crystal  space group  system  theory  remark  result
NaAcPo2  R-3m  (10-10) surface, 8.3 Å film  optPBE-vdW  -  computed smallest direct gap 1.064 eV
Li8Te3SeO16  P2  -  SOGGA  doubtful: it includes the strain energy of another functional's geometry  energy of formation -1.56 eV/atom
Zr6RuIn  R-3  neutral Ru vacancy, 32-atom cell, from the pure elements  r²SCAN  -  defect formation energy 2.82 eV
BiAg2Pd5  C2/m  neutral Bi_{Ag}, 32-atom simulation cell  optPBE-vdW  -  density of states within about 0.4 eV of the Fermi level 0.450 states/eV per atom